r2SCAN run on Rh2WO6 [P42/mnm] finished: electric field gradient Vzz at Rh = 4.19 ×10²¹ V/m², asymmetry parameter of the electric field gradient at Rh = 0.69, electric field gradient Vzz at W = -4.61 ×10²¹ V/m², asymmetry parameter of the electric field gradient at W = 0.74
r2SCAN run on SrPdAg4 [F-43m] finished: electric field gradient Vzz at Sr = 0.00 ×10²¹ V/m², electric field gradient Vzz at Pd = 0.00 ×10²¹ V/m², electric field gradient Vzz at Ag = -9.90 ×10²¹ V/m², asymmetry parameter of the electric field gradient at Ag = 0.00
r2SCAN+rVV10 run on CdAlSbPo [R3m] finished: electric field gradient Vzz at Cd = -7.27 ×10²¹ V/m², asymmetry parameter of the electric field gradient at Cd = 0.00, electric field gradient Vzz at Al = 1.26 ×10²¹ V/m², asymmetry parameter of the electric field gradient at Al = 0.00, unsigned quadrupole coupling constant (QCC) of Al = 4.48 MHz, highest pure quadrupole resonance frequency of aluminum = 1.34 MHz
r2SCAN run on BaCd2(PO4)2 [R-3] finished: electric field gradient Vzz at P = -3.07 ×10²¹ V/m², asymmetry parameter of the electric field gradient at P = 0.00
r2SCAN+U run on BiFeO(AsO4) [P-1] finished: electric field gradient Vzz at Bi = -72.7 ×10²¹ V/m², asymmetry parameter of the electric field gradient at Bi = 0.43, unsigned quadrupole coupling constant (QCC) of Bi = 742 MHz, highest pure quadrupole resonance frequency of bismuth = 122 MHz, electric field gradient Vzz at Fe = 17.4 ×10²¹ V/m², asymmetry parameter of the electric field gradient at Fe = 0.18
r2SCAN+rVV10 run on La3SbS6 [Cmc21] finished: electric field gradient Vzz at Sb = -11.3 ×10²¹ V/m², asymmetry parameter of the electric field gradient at Sb = 0.57, unsigned quadrupole coupling constant (QCC) of Sb = 149 MHz, highest pure quadrupole resonance frequency of antimony = 42.3 MHz
r2SCAN+rVV10 run on C10H12N2O6SZn [C2/c] finished: electric field gradient Vzz at N = -7.16 ×10²¹ V/m², asymmetry parameter of the electric field gradient at N = 0.11, unsigned quadrupole coupling constant (QCC) of N = 3.54 MHz, highest pure quadrupole resonance frequency of nitrogen = 2.75 MHz, electric field gradient Vzz at Zn = 7.92 ×10²¹ V/m², asymmetry parameter of the electric field gradient at Zn = 0.22
r2SCAN run on Cs2RbRuF6 [Fm-3m] finished: electric field gradient Vzz at Cs = 1.43 ×10²¹ V/m², asymmetry parameter of the electric field gradient at Cs = 0.00, unsigned quadrupole coupling constant (QCC) of Cs = 0.119 MHz, highest pure quadrupole resonance frequency of cesium = 0.025 MHz, electric field gradient Vzz at Rb = -0.90 ×10²¹ V/m², asymmetry parameter of the electric field gradient at Rb = 0.00
r2SCAN run on MgZrPt4Zn2 [P4/mmm] finished: electric field gradient Vzz at Mg = 0.43 ×10²¹ V/m², asymmetry parameter of the electric field gradient at Mg = 0.00, unsigned quadrupole coupling constant (QCC) of Mg = 2.08 MHz, highest pure quadrupole resonance frequency of magnesium = 0.624 MHz, electric field gradient Vzz at Zr = 1.82 ×10²¹ V/m², asymmetry parameter of the electric field gradient at Zr = 0.00
r2SCAN run on Zn3(PO4)2 [P-1] finished: electric field gradient Vzz at P = -1.73 ×10²¹ V/m², asymmetry parameter of the electric field gradient at P = 0.13
r2SCAN+rVV10 run on SrAgSb [P63/mmc] finished: electric field gradient Vzz at Sr = 0.20 ×10²¹ V/m², asymmetry parameter of the electric field gradient at Sr = 0.00, unsigned quadrupole coupling constant (QCC) of Sr = 1.48 MHz, highest pure quadrupole resonance frequency of strontium = 0.246 MHz, electric field gradient Vzz at Ag = 16.1 ×10²¹ V/m², asymmetry parameter of the electric field gradient at Ag = 0.00
r2SCAN run on Ca2MgSi2O7 (dicalcium magnesium disilicate) [P21/c] finished: electric field gradient Vzz at Mg = -2.34 ×10²¹ V/m², asymmetry parameter of the electric field gradient at Mg = 0.08, unsigned quadrupole coupling constant (QCC) of Mg = 11.3 MHz, highest pure quadrupole resonance frequency of magnesium = 3.38 MHz
r2SCAN+rVV10 run on C12H11AgF3N3O3S2 [P-1] finished: electric field gradient Vzz at Ag = -21.8 ×10²¹ V/m², asymmetry parameter of the electric field gradient at Ag = 0.12
r2SCAN run on Ag3Mg2F7 [I4/mmm] finished: electric field gradient Vzz at Mg = 0.134 ×10²¹ V/m², asymmetry parameter of the electric field gradient at Mg = 0.00, unsigned quadrupole coupling constant (QCC) of Mg = 0.644 MHz, highest pure quadrupole resonance frequency of magnesium = 0.193 MHz
r2SCAN run on CsAcTiO4 [P21/m] finished: electric field gradient Vzz at Ti = -6.15 ×10²¹ V/m², asymmetry parameter of the electric field gradient at Ti = 0.04, unsigned quadrupole coupling constant (QCC) of Ti = 36.7 MHz, highest pure quadrupole resonance frequency of titanium = 7.87 MHz
r2SCAN run on AgPbInF6 [P42nm] finished: electric field gradient Vzz at Ag = 3.70 ×10²¹ V/m², asymmetry parameter of the electric field gradient at Ag = 0.83, electric field gradient Vzz at Pb = 8.97 ×10²¹ V/m², asymmetry parameter of the electric field gradient at Pb = 0.08, electric field gradient Vzz at In = -3.51 ×10²¹ V/m², asymmetry parameter of the electric field gradient at In = 0.91
r2SCAN run on Ti5VC3 [Cmmm] finished: electric field gradient Vzz at V = -7.47 ×10²¹ V/m², asymmetry parameter of the electric field gradient at V = 0.89, unsigned quadrupole coupling constant (QCC) of V = 9.40 MHz, highest pure quadrupole resonance frequency of vanadium = 1.84 MHz
r2SCAN run on DyGa2 [P6/mmm] finished: electric field gradient Vzz at Ga = 0.59 ×10²¹ V/m², asymmetry parameter of the electric field gradient at Ga = 0.00, unsigned quadrupole coupling constant (QCC) of Ga = 2.42 MHz, highest pure quadrupole resonance frequency of gallium = 1.21 MHz
r2SCAN run on In3AsS2 [Immm] finished: electric field gradient Vzz at As = 3.54 ×10²¹ V/m², asymmetry parameter of the electric field gradient at As = 0.92, unsigned quadrupole coupling constant (QCC) of As = 26.7 MHz, highest pure quadrupole resonance frequency of arsenic = 15.1 MHz, electric field gradient Vzz at S = 0.58 ×10²¹ V/m², asymmetry parameter of the electric field gradient at S = 0.98
r2SCAN+rVV10 run on C23H19N3S2 [C2] finished: electric field gradient Vzz at S = -21.1 ×10²¹ V/m², asymmetry parameter of the electric field gradient at S = 0.79, unsigned quadrupole coupling constant (QCC) of S = 35.4 MHz, highest pure quadrupole resonance frequency of sulfur = 19.5 MHz
r2SCAN+rVV10 run on olivine-type Ca2SnS4 finished: electric field gradient Vzz at Sn = -3.92 ×10²¹ V/m², asymmetry parameter of the electric field gradient at Sn = 0.44
r2SCAN+rVV10 run on Pb2SbAt [R-3m] finished: electric field gradient Vzz at At = 23.4 ×10²¹ V/m², asymmetry parameter of the electric field gradient at At = 0.00
r2SCAN+rVV10 run on AlPNCl5 [P-1] finished: electric field gradient Vzz at N = 4.17 ×10²¹ V/m², asymmetry parameter of the electric field gradient at N = 0.61, unsigned quadrupole coupling constant (QCC) of N = 2.06 MHz, highest pure quadrupole resonance frequency of nitrogen = 1.86 MHz
r2SCAN run on AcFeTh2N5 [I4/mcm] finished: electric field gradient Vzz at Fe = 8.87 ×10²¹ V/m², asymmetry parameter of the electric field gradient at Fe = 0.07, electric field gradient Vzz at Ac = -15.0 ×10²¹ V/m², asymmetry parameter of the electric field gradient at Ac = 0.36, electric field gradient Vzz at Th = -29.7 ×10²¹ V/m², asymmetry parameter of the electric field gradient at Th = 0.45